crystal & system & method & remark & initial-state In 1s binding-energy shift (relative to its element's mean in the defect-free film) [eV] & initial-state In 1s binding-energy shift (relative to the same atom without the defect) [eV] \\
\hline
underdense amorphous InGaZnO$_4$ of density 5.53 g/cm³ & In atom (with a share of the trapped electrons; neighbours O at 2.02, 2.21 and 2.32 Å; nearest metal Zn at 2.43 Å; 2.98 Å from the defect) at an O vacancy holding one H (charge -1; as H on metal; the missing O was bonded to 3 In and 1 Ga; nearest metals Ga at 1.9 Å, In at 2.6 Å, In at 2.7 Å, In at 3.1 Å and Ga at 3.2 Å) & r2SCAN meta-GGA & not checked against measurements; a learned potential made the glass; metals trap two of the electrons, and in HSE06 such forms are almost never as stable as charge +1; includes a lasting rearrangement of the glass; without the cell's charged background, about 0.2 eV higher per unit of positive charge; with the core hole its sign may differ & 0.18 & 0.28 \\
amorphous multicomponent oxide with In, Ga and Zn cations in a mole ratio of 2:2:1 & In atom (bonded to 6 O; 2.67 Å from the defect) at interstitial H (charge -1; as a hydroxyl; nearest metals Ga at 2.3 Å, In at 2.6 Å, In at 2.7 Å, Ga at 2.7 Å and In at 2.9 Å) & r2SCAN meta-GGA & not checked against measurements; a learned potential made the glass; the structure isn't a minimum in HSE06; metals trap two of the electrons, and in HSE06 such forms are almost never as stable as charge +1; without the cell's charged background, about 0.2 eV higher per unit of positive charge; with the core hole its sign may differ & 0.20 & -0.03 \\
amorphous multicomponent oxide with In, Ga and Zn cations in a mole ratio of 10:1:1 & In atom (bonded to 6 O; to 5 O without the defect; 3.14 Å from the defect) at interstitial H (charge -1; as a hydroxyl; nearest metals In at 2.4 Å, In at 2.5 Å, In at 2.5 Å, In at 2.6 Å and In at 3.1 Å) & r2SCAN meta-GGA & not checked against measurements; a learned potential made the glass; it may ionize in a larger cell; metals trap two of the electrons, and in HSE06 such forms are almost never as stable as charge +1; includes a lasting rearrangement of the glass; without the cell's charged background, about 0.2 eV higher per unit of positive charge; with the core hole its sign may differ & 0.07 & 0.00 \\
amorphous multicomponent oxide with In, Ga and Zn cations in a mole ratio of 5:1:6 & In atom (neighbours O at 2.13, 2.18, 2.24, 2.27 and 2.27 Å; H at 1.84 Å; nearest metal Zn at 2.85 Å; 1.84 Å from the defect) at interstitial H (charge -1; as H on metal; nearest metals In at 1.8 Å, Zn at 2.2 Å, Zn at 2.5 Å, Zn at 3.2 Å and In at 3.3 Å) & r2SCAN meta-GGA & not checked against measurements; a learned potential made the glass; usually not the lowest form at this charge; without the cell's charged background, about 0.2 eV higher per unit of positive charge; with the core hole its sign may differ & -0.34 & -0.51 \\
amorphous In2O3 & In atom (bonded to 5 O; to 6 O without the defect; 2.66 Å from the defect) at an O vacancy (charge +2; the missing O was bonded to 4 In; nearest metals In at 2.2 Å, In at 2.3 Å, In at 2.3 Å, In at 2.7 Å and In at 3.6 Å) & r2SCAN meta-GGA & not checked against measurements; a learned potential made the glass; includes a lasting rearrangement of the glass; without the cell's charged background, about 0.2 eV higher per unit of positive charge; with the core hole its sign may differ & -0.07 & 0.29 \\
amorphous multicomponent oxide with In, Ga and Zn cations in a mole ratio of 4:1:1 & In atom (bonded to 5 O; 2.60 Å from the defect) at an O vacancy holding two H (charge +2; as one H on metal and a hydroxyl; the missing O was bonded to 3 In and 1 Zn; nearest metals Zn at 1.9 Å, In at 2.1 Å, In at 2.2 Å, In at 2.4 Å and In at 3.6 Å) & r2SCAN meta-GGA & not checked against measurements; a learned potential made the glass; without the cell's charged background, about 0.2 eV higher per unit of positive charge; with the core hole its sign may differ & 0.31 & 0.34 \\
amorphous In-Ga-Zn oxide (In:Ga:Zn = 2:1:1) & In atom (bonded to 4 O; to 5 O without the defect; 2.63 Å from the defect) at an O vacancy (charge 0; the missing O was bonded to 3 In and 1 Ga; nearest metals In at 1.8 Å, Ga at 1.9 Å, In at 2.6 Å, In at 3.4 Å and In at 3.6 Å) & r2SCAN meta-GGA & not checked against measurements; a learned potential made the glass; with the core hole its sign may differ & -0.02 & 0.19 \\
a-In-Zn-O (cation ratio In:Zn = 2:1) & In atom (bonded to 5 O; 3.94 Å from the defect) at an O vacancy (charge +2; the missing O was bonded to 1 In and 3 Zn; nearest metals Zn at 2.0 Å, Zn at 2.0 Å, Zn at 2.3 Å, In at 2.7 Å and In at 3.3 Å) & r2SCAN meta-GGA & not checked against measurements; a learned potential made the glass; without the cell's charged background, about 0.2 eV higher per unit of positive charge; with the core hole its sign may differ & 0.32 & 0.30 \\
a-In-Ga-O (cation ratio In:Ga = 1:1) & In atom (with a share of the trapped electrons; neighbours O at 2.14, 2.16, 2.30, 2.31 and 2.38 Å; nearest metal In at 3.02 Å; 3.11 Å from the defect) at interstitial H (charge -1; as a hydroxyl; nearest metals Ga at 2.4 Å, Ga at 2.4 Å, Ga at 2.6 Å, In at 2.9 Å and In at 3.1 Å) & r2SCAN meta-GGA & not checked against measurements; a learned potential made the glass; it may ionize in a larger cell; metals trap two of the electrons, and in HSE06 such forms are almost never as stable as charge +1; includes a lasting rearrangement of the glass; without the cell's charged background, about 0.2 eV higher per unit of positive charge; with the core hole its sign may differ & 0.54 & 0.29 \\
a-In-Zn-O (cation ratio In:Zn = 1:3) & In atom (bonded to 5 O; to 6 O without the defect; 2.32 Å from the defect) at an O vacancy holding one H (charge +1; as H on metal; the missing O was bonded to 1 In and 3 Zn; nearest metals Zn at 1.9 Å, Zn at 2.0 Å, In at 2.3 Å, Zn at 2.4 Å and Zn at 3.1 Å) & r2SCAN meta-GGA & not checked against measurements; a learned potential made the glass; without the cell's charged background, about 0.2 eV higher per unit of positive charge; with the core hole its sign may differ & 0.26 & 0.37 \\
amorphous In-Ga oxide (In:Ga = 2:1) & In atom (neighbours O at 2.12, 2.13, 2.18, 2.22 and 2.28 Å; H at 1.95 Å; nearest metal Ga at 2.95 Å; 1.95 Å from the defect) at an O vacancy holding two H (charge 0; as two H on metals; the missing O was bonded to 4 In; nearest metals In at 2.1 Å, In at 2.2 Å, In at 2.6 Å, In at 2.6 Å and In at 3.5 Å) & r2SCAN meta-GGA & not checked against measurements; a learned potential made the glass; with the core hole its sign may differ & 0.37 & 0.16 \\
amorphous multicomponent oxide with In, Ga and Zn cations in a mole ratio of 3:1:2 & In atom (neighbours O at 2.06, 2.16, 2.16, 2.18 and 2.28 Å; nearest metal Ga at 3.16 Å; 2.3 Å from the defect) at an O vacancy (charge +2; the missing O was bonded to 2 In, 1 Ga and 1 Zn; nearest metals In at 2.1 Å, In at 2.3 Å, Ga at 2.4 Å, Zn at 2.9 Å and Ga at 3.3 Å) & r2SCAN meta-GGA & not checked against measurements; a learned potential made the glass; includes a lasting rearrangement of the glass; without the cell's charged background, about 0.2 eV higher per unit of positive charge; with the core hole its sign may differ & 0.38 & 0.31 \\
amorphous multicomponent oxide with In, Ga and Zn cations in a mole ratio of 1:2:1 & In atom (bonded to 6 O; 3.02 Å from the defect) at interstitial H (charge -1; as a hydroxyl; nearest metals Ga at 2.4 Å, In at 2.5 Å, Ga at 2.8 Å, Ga at 2.9 Å and In at 3.0 Å) & r2SCAN meta-GGA & not checked against measurements; a learned potential made the glass; it may ionize in a larger cell; metals trap two of the electrons, and in HSE06 such forms are almost never as stable as charge +1; includes a lasting rearrangement of the glass; without the cell's charged background, about 0.2 eV higher per unit of positive charge; with the core hole its sign may differ & -0.17 & -0.03 \\
amorphous multicomponent oxide with In, Ga and Zn cations in a mole ratio of 4:2:3 & In atom (with a share of the trapped electrons; neighbours O at 2.14, 2.15 and 2.24 Å; nearest metal Zn at 2.52 Å; 1.83 Å from the defect) at an O vacancy holding one H (charge -1; as H on metal; the missing O was bonded to 1 In, 1 Ga and 1 Zn; nearest metals Zn at 1.8 Å, In at 1.8 Å, In at 2.8 Å, In at 2.9 Å and Ga at 3.1 Å) & r2SCAN meta-GGA & not checked against measurements; a learned potential made the glass; metals trap two of the electrons, and in HSE06 such forms are almost never as stable as charge +1; without the cell's charged background, about 0.2 eV higher per unit of positive charge; with the core hole its sign may differ & -0.05 & 0.19 \\
a-In-Ga-O (cation ratio In:Ga = 3:1) & In atom (bonded to 6 O; 3.54 Å from the defect) at interstitial H (charge -1; as a hydroxyl; nearest metals In at 2.6 Å, In at 2.6 Å, In at 2.6 Å, In at 2.8 Å and In at 3.1 Å) & r2SCAN meta-GGA & not checked against measurements; a learned potential made the glass; it may ionize in a larger cell; metals trap two of the electrons, and in HSE06 such forms are almost never as stable as charge +1; includes a lasting rearrangement of the glass; without the cell's charged background, about 0.2 eV higher per unit of positive charge; with the core hole its sign may differ & -0.22 & -0.10 \\